| Crystal | Symmetry | Case | experimental value | Method | Remark | Electron affinity [eV] |
|---|---|---|---|---|---|---|
| HfGeO<sub>4</sub>(100) | #125 | film 5.1 angstroms in thickness | - | TASK | - | 2.25 |
| Gd<sub>2</sub>Si<sub>2</sub>O<sub>7</sub>(010) | #14 | film 16.5 angstroms in thickness | - | HSE06 hybrid DFT | - | 1.74 |
| ordered Hf<sub>0.5</sub>Zr<sub>0.5</sub>SSe | #8 | 2D form, layer count 2 | - | HSE06+D3 | doubtful | 4.96 |
| HfPtSe<sub>3</sub>Te | #8 | 2D form, layer count 2 | - | HSE06+D3(BJ) | doubtful | 4.51 |
| Rb<sub>4</sub>Au<sub>2</sub>O(010) | #12 | film 8.7 angstroms in thickness | - | r²SCAN+D3(BJ) | - | 1.31 |
| GaAsO<sub>4</sub>(110) | #20 | film 5.0 angstroms in thickness | - | optPBE-vdW | - | 4.97 |
| ordered Ga<sub>0.2</sub>Al<sub>0.8</sub>Sb(100) | #119 | film 6.5 angstroms in thickness | - | TASK | - | 4.54 |
| CdInPSe(11-20) | #160 | film 6.3 angstroms in thickness | - | vdW-DF | - | 4.18 |
| SrZrO<sub>3</sub>(001) | #15 | film 5.5 angstroms in thickness | - | r2SCAN meta-GGA | - | 2.29 |
| Sc<sub>3</sub>AuO<sub>6</sub>(100) | #2 | film 12.7 angstroms in thickness | - | HSE06 hybrid DFT | - | 2.93 |
| TlTaF<sub>6</sub>(110) | #225 | film 10.0 angstroms in thickness | - | GGA-PBEsol | - | 3.70 |
| ordered Si<sub>0.5</sub>Sn<sub>0.5</sub>(100) | #53 | slab thickness 4.2 Å, H-passivated | - | DFT-LDA | - | 3.31 |
| Mg3Bi2 | R-3c | (0001) surface, 8.6 Å film | - | HSE06 hybrid DFT | - | 3.27 |
| ordered Cs<sub>1.5</sub>Rb<sub>1.5</sub>Bi(11-20) | #156 | film 16.1 angstroms in thickness | - | HSE06 hybrid DFT | doubtful | 2.07 |
| PtSSe | - | sheet | - | HISS | - | 4.31 |
| BiF<sub>2</sub>Cl | - | (001) surface slab, ≈14-Å-thick layer, indices in the ordered crystal's lattice basis | - | GGA-PBEsol | - | 4.67 |
| In<sub>3</sub>Ga<sub>3</sub>STe<sub>5</sub> | #8 | 2D form, layer count 2 | - | HSE06+D3(BJ) | doubtful | 3.79 |
| Al2O3 | P63/mmc | (10-10) surface, 5.2 Å film | Al2O3 (phase not stated): electron affinity = 1.35 eV | GGA-PBEsol | - | 3.50 |
| ordered Ga<sub>0.5</sub>Al<sub>0.5</sub>As<sub>0.5</sub>Sb<sub>0.5</sub>(010) | #25 | film 14.6 angstroms in thickness | - | WC | - | 4.12 |
| MgS(001) | #136 | film 10.2 angstroms in thickness | - | DFT-LDA | - | 2.95 |
| K5H4F | Immm | (100) surface, 5.9 Å film | - | HISS | - | 0.65 |
| CsZnBr3 | C2/m | (110) surface, 7.7 Å film | - | r2SCAN meta-GGA | - | 1.97 |
| Ag<sub>2</sub>SnSSe<sub>2</sub>(010) | #36 | film 10.9 angstroms in thickness | - | rMS-RPBEl | - | 4.54 |
| Pb<sub>4</sub>SnSe<sub>2</sub>Te<sub>3</sub>(100) | #107 | film 6.7 angstroms in thickness | - | r2SCAN meta-GGA | - | 4.03 |